compound & symmetry & functional & result \\
\hline
NiSb2Se4 & C2/m & r2SCAN+rVV10 & K_0 29 GPa \\
LiAgIn2Te4 & I-42m & r2SCAN+rVV10 & E above hull 8 meV atom⁻¹; cohesion energy 3.04 eV atom⁻¹; density 5.41 g/cm3; formation energy with SOC -0.522 eV atom⁻¹ \\
Mn16SiC4 & C2/m & r2SCAN & Mn–C nearest-neighbor distance 1.94 angstrom; d_NN(Mn–Mn) 2.42 angstrom; Mn–Si nearest-neighbor distance 2.50 angstrom \\
BiSnF7 & P2_1/c & r2SCAN & E_form -2.68 eV atom⁻¹ \\
Ca2Ag2Ge & C2/c & r2SCAN & electronic density of states at the Fermi level N(E_F) 0.19 per eV per atom \\
BaFeCr2O8 & P-1 & r2SCAN+U & largest on-site spin moment (sphere-integrated) 3.46 μ_B \\
La7OsBr12 & R-3 & r2SCAN+rVV10 & N_V (300 K) 1.8e+20 cm⁻³; splitting between the top valence band and the next same-spin band 0.03 eV; energy separation between the spin-up and spin-down valence-band maxima 0.01 eV \\
AuRhF6 & R-3 & r2SCAN & elastic constant C11 66.7 GPa; elastic constant C12 23.3 GPa; elastic constant C13 40.0 GPa; elastic constant C33 76.9 GPa; elastic constant C44 35.2 GPa; elastic constant C14 -15.4 GPa \\
K2MgBr6 & C2/m & HSE06 & theoretical E_gap 0.00 eV \\
C5H2Cl3N & P2_1/c & r2SCAN+rVV10 & C–H nearest-neighbor distance 1.08 angstrom; C–N nearest-neighbor distance 1.32 angstrom; d_NN(C–C) 1.39 angstrom; C–Cl nearest-neighbor distance 1.72 angstrom \\
NbRhGa & P-6m2 & r2SCAN & electronic density of states at the Fermi level N(E_F) 0.41 per eV per atom \\
Cu6Zn8Si & R-3 & r2SCAN & 450 nm reflectance 56 %; 550 nm reflectance 66 %; 633 nm reflectance 71 %; 650 nm reflectance 72 % \\